Simulation summary

orthorhombic TaMo₂Pt (space group Ama2)
functional: EAM (force field)
polycrystalline transverse sound velocity: 2.534 km/s
Debye temperature (elastic): 331.8 K

SnPb5Te6 (space group P-31m)
functional: PBEsol
polycrystalline transverse sound velocity: 1.600 km/s
Debye temperature (elastic): 164.9 K

orthorhombic AlBN₂ (space group Pmc2₁)
functional: r2SCAN
polycrystalline transverse sound velocity: 7.300 km/s
Debye temperature (elastic): 1201 K

In2P2S2Te3Se3 (space group P1)
functional: PET-OMAD-S+D3(BJ) (machine-learned potential)
remark: doubtful: it relaxed to a cell whose proportions differ from the given one's by over 8%
polycrystalline transverse sound velocity: 1.684 km/s
Debye temperature (elastic): 187.6 K

rhombohedral ScAl₄AgSe₈ (space group R3m)
functional: PET-MAD-S 1.6 (machine-learned potential)
polycrystalline transverse sound velocity: 2.195 km/s
Debye temperature (elastic): 260.1 K

tetragonal ordered Mg₂Sn₀.₅Ge₀.₅ (space group P4/mmm)
functional: PET-OMAD-S (machine-learned potential)
polycrystalline transverse sound velocity: 2.882 km/s
Debye temperature (elastic): 332.3 K

triclinic Ti₄Ta₄CrMo (space group P-1)
functional: MACE-MPA-0 (machine-learned potential)
polycrystalline transverse sound velocity: 2.075 km/s
Debye temperature (elastic): 272.1 K

trigonal AlGeP (space group P3m1)
functional: PBEsol
polycrystalline transverse sound velocity: 3.718 km/s
Debye temperature (elastic): 443.5 K

CrCu8 (space group I4/mmm)
functional: PBEsol
polycrystalline transverse sound velocity: 2.521 km/s
Debye temperature (elastic): 371.8 K

monoclinic MgAs₂P₂ (space group P2₁/c)
functional: PET-MAD-S 1.6+D3(BJ) (machine-learned potential)
polycrystalline transverse sound velocity: 3.123 km/s
Debye temperature (elastic): 375.8 K

orthorhombic CaCrOS (space group Cmc2₁)
functional: PBEsol
polycrystalline transverse sound velocity: 2.799 km/s
Debye temperature (elastic): 368.6 K

monoclinic InSnI₂Br (space group Cm)
functional: PET-MAD-S 1.6 (machine-learned potential)
polycrystalline transverse sound velocity: 1.049 km/s
Debye temperature (elastic): 100.8 K